According to optB88-vdW//rev-vdW-DF2, Ru(EtCp)2 adsorbed on Al-terminated RuAl(100) precovered with 4.3 C2H5 per nm² (1.61 nm² cell) (remark: the same calculation in rev-vdW-DF2 missed its lab check on clean surfaces) has an adsorption energy (negative if bound) of -0.88 eV and a change in adsorption energy from the clean surface (positive if weaker) of 0.00 eV.
At the ωB97X-D3(BJ) level, the gas-phase reaction Al(CH3)3 + cyclo[NHSiH2NHSiH2] → Al(NHSiH2NHSiH2CH3)(CH3)2 (second reactant: a molecular model of a silazane ring of two Si; surface modeled: silicon nitride) (remark: a structure keeps a stray imaginary mode) shows a Si-N distance (reacting bond in the second reactant) of 1.73 Å, a Si-N Mayer bond order (reacting bond in the second reactant) of 1.05 and a Hirshfeld charge on the Si at the reaction site in the second reactant of 0.42 e.
At the DFT (LDA) level, Zr-doped BaTiO₃ perovskite (6 Zr replacing Ti per 8 f.u.) (one quasi-random cell, stress-free, space group Cmc21, pseudocubic axes a ≤ b ≤ c, single domain at 0 K and fixed strain) (remark: not checked against measurements; the cell is polar, so this may be a frozen ferroelectric's response) shows a permittivity between fields of ±1 MV/cm (along b) of 82.1, a polarization induced by 1 MV/cm (along b) of 7.18 μC/cm² and an energy density stored at 1 MV/cm (along b) of 3.40 J/cm³.
At the r2SCAN+rVV10 level, a two-dimensional NbOBr₂ monolayer with the NbOI₂-type lattice (at +4% strain along the halogen-bridged axis with the other axis held, uniform polarization reversal at fixed lattice, at the transition state) (remark: not checked against measurements) shows a shortest Nb-O distance (Nb with 6 neighbors) of 1.83 Å, a longest Nb-O distance (Nb with 6 neighbors) of 2.04 Å, a shortest Nb-Br distance (Nb with 6 neighbors) of 2.59 Å and a longest Nb-Br distance (Nb with 6 neighbors) of 2.71 Å.
According to HSE06 on r2SCAN geometries, a Zn atom (bonded to 4 O; 3.58 Å from the defect) at an O vacancy holding one H (charge +1; as H on metal; the missing O was bonded to 1 Ga and 2 Zn; nearest metals Ga at 1.7 Å, Zn at 2.2 Å, Zn at 2.3 Å, Ga at 3.2 Å and Ga at 3.4 Å) in non-crystalline InGaZnO₄ (remark: such values missed their lab check; a learned potential made the glass) has a quadrupole coupling C_Q of ⁶⁷Zn of 31.6 MHz.
At the r2SCAN-D4//PBE0-D3(BJ) level, the gas-phase reaction Cu(hfac)(NCMe) → Cu(hfac) + MeCN (NCMe: acetonitrile, hfac: hexafluoroacetylacetonato) (remark: this method missed its lab check) shows a bond dissociation enthalpy at 298 K of 163.7 kJ/mol.
At the a collision-limit estimate on r2SCAN-D4//PBE0-D3(BJ) level, the gas-phase reaction NbEtF4 → NbF4 + Et (remark: not checked against measurements) shows a log10 of an upper bound on the high-pressure rate constant in s⁻¹ (200 °C) of -4.1, a log10 of an upper bound on the high-pressure rate constant in s⁻¹ (300 °C) of 0.1 and a log10 of an upper bound on the high-pressure rate constant in s⁻¹ (400 °C) of 3.0.
At the DD-r2SCAN level, Cl on O's site next to Li on Ga's site in β-Ga2O3 (C2/m) (in its lowest form at each charge) (remark: the supercell may bias an open shell's anisotropy; not checked against measurements) shows a lowest principal value of the elastic dipole (positive if it expands the crystal) (charge +1, Fermi level at the valence band top) of 10.7 eV, a middle principal value of the elastic dipole (positive if it expands the crystal) (charge +1, Fermi level at the valence band top) of 12.5 eV and a highest principal value of the elastic dipole (positive if it expands the crystal) (charge +1, Fermi level at the valence band top) of 15.0 eV.
According to PBEsol + Landauer transport, the CsCl-type NiAl(110) / 3.4 O atoms per nm² / CsCl-type NiAl(110) junction (listed from the bottom up, close-packed rows parallel) (remark: the same calculation in r2SCAN missed its lab check on sharp joins of pure metals; an idealized interface) has a specific resistance of 0.880 fΩ m², a mean electron reflection probability of 47.6 % and a Landauer conductance per area of 0.5406 ×10¹⁵ S/m².
At the r2SCAN+rVV10 level, bare Ir(111) following iodine adsorption, 3.9 × 10¹⁴ cm⁻² I added (0.76 nm² cell) (remark: this method missed its lab check on level shifts) shows a work function of 4.19 eV and a change in work function from the unmodified surface of -1.46 eV.
At the DFT (r2SCAN) level, a Si-site vacancy in sinoite (Si₂N₂O) (net spin 1 μB at charge -1 and 0 μB at charge -2, in a metastable form at charge -1) (remark: one charge is never the lowest (negative U); such barriers missed their lab check, and real ones can be far lower) shows a classical capture barrier from the configuration-coordinate curves (electron capture at charge -1) of 1.97 eV and a Marcus capture barrier (hole capture at charge -2) of 0.18 eV.
According to scalar-relativistic ωB97M-V, a neutral Ga atom interacting with a neutral Ru atom in vacuum (lowest electronic state found, relative to the separate atoms) (remark: not checked against measurements) has an interaction energy (2.2 Å apart) of -1.919 eV.
At the DFT-PBEsol level, HfO₂ in the tetragonal P42/nmc phase with 12.5% scandium and 12.5% tantalum substitution on the cation sublattice (stress-free, one quasi-random Hf24Sc4Ta4O64 cell) (remark: the same calculation in r2SCAN+rVV10 missed its lab check; the tetragonal cell is distorted, and is tetragonal only on average) shows a mean static permittivity (at fixed strain) of 37.1, a lowest principal static permittivity (at fixed strain) of 19.4, a middle principal static permittivity (at fixed strain) of 38.6 and a highest principal static permittivity (at fixed strain) of 53.3.
At the LDA on r2SCAN geometries level, the antiphase boundary on (110) in cubic ZnS (F4̄3m, #216) (after sliding sideways from the ideal structure) (remark: not checked against measurements) shows a fault energy of 2390 mJ/m².
According to transition-state theory on RPBE//r2SCAN+rVV10, the etch step (*Si)2SiF2 + H2O(g) → (*Si)SiF2(OH) + *SiH (H2O breaking the Si-Si back bond; once the site has reacted with 1 HF) on Si(111), with one H on each top Si atom (1.15 nm² cell) (remark: r2SCAN+rVV10 missed its lab check on barriers) has a log10 of the rate of crossing the barrier in s⁻¹ (from the gas at 1 Torr, per free site, 25 °C) of -21.4, a log10 of the rate of crossing the barrier in s⁻¹ (from the gas at 1 Torr, per free site, 250 °C) of -11.3 and a log10 of the rate of crossing the barrier in s⁻¹ (from the gas at 1 Torr, per free site, 600 °C) of -5.7.
At the ωB97M-V//ωB97X-D3(BJ) level, the gas-phase dissociative ionization e⁻ + NEtMe → NEt⁺ (rearranged) + CH3 + 2 e⁻ (parent molecule: ethylmethylaminyl radical) (remark: not checked against measurements) shows a thermochemical threshold energy at 0 K of 10.02 eV.
At the r2SCAN-D4//PBE0-D3(BJ) level, the gas-phase reaction Sn(OMe)4 → SnH(OMe)3 + HCHO (remark: not checked against measurements) shows a reaction enthalpy at 298 K of 110.1 kJ/mol.
According to DFT (r2SCAN), Ti replacing Al in monoclinic YAl₃N₄ (Cm, #8) (an ordered alloy, on the 2a site with 4 N neighbours at a mean 1.95 Å) has a distance from the Ti atom to its nearest neighbour, N (charge +1) of 1.86 Å and a displacement of the Ti atom from the lattice site (charge +1) of 0.10 Å.
At the DFT (r2SCAN) level, fluorine substituting for oxygen in amorphous gallium zinc oxide with Ga:Zn = 1:2 (at an O site originally bonded to Ga at 1.92 Å, Zn at 1.96 Å, Zn at 1.99 Å, Zn at 2.09 Å, Fermi level at the conduction band minimum, against ½F2 and ½O2) (remark: a learned potential made the glass; not checked against measurements; one site in one model; the ion has left its site, so it's more like an interstitial near a neutral vacancy; includes a lasting rearrangement of the glass) shows a formation energy (charge -1) of -0.24 eV.
At the r2SCAN+rVV10 level, the reaction Hf* + 4 F* + HCOOH(g) → Hf vacancy + HfF3(HCOO)(g) + HF(g) at a top Hf atom (originally bonded to 5 F and 1 O) on amorphous HfO2 with 6.7 F per nm² (1.19 nm² cell) (remark: this method missed its lab check on which materials etch; one patch of a glass that a learned potential made; the surface is metastable, as it has a lower form) shows an overall reaction energy per atom removed of 4.49 eV.
According to ωB97X-D3(BJ), gaseous Zr(MeCp)Me(OMe) (name: methoxo(methyl)(methylcyclopentadienyl)zirconium) has a zero-point energy of 5.112 eV.
At the r2SCAN with a full core hole level, an O atom (neighbours Ga at 1.84 Å (which has 5 O), Zn at 1.96 Å (4 O), In at 2.09 Å (6 O)) in amorphous phase of In-Ga-Zn-O with 1:1:2 cation stoichiometry (defect-free, quenched sample 1, 1 eV broadening, energy scale calibrated to ZnO's measured peak) (remark: not checked against measurements; a learned potential made the glass) shows a peak cross-section of the O K-edge absorption (1st of 2 peaks) of 1.22 Mb and a peak cross-section of the O K-edge absorption (2nd of 2 peaks) of 0.93 Mb.
According to DFT-PBEsol, antipolar o-Hf₀.₇₅Zr₀.₂₅O₂ (Pbca) with uncompensated V_O on 4.69% of O sites (stress-free, one quasi-random Hf24Zr8O61 cell) (remark: not checked against measurements) has an energy relative to the polar Pca21 phase of -15.8 meV per formula unit.
According to RPBE on rescaled r2SCAN geometries, a free-standing 1.7 nm thick (001) film of orthorhombic TiSi₂ (Fddd, #70) (with a the shortest axis and c the longest, 8 atomic layers, with 5.1 H atoms/nm² adsorbed in an ordered layer on the top face) (remark: not checked against measurements) has an adsorption energy per H atom (against ½ H2, negative if bound, without zero-point energy) of -0.03 eV.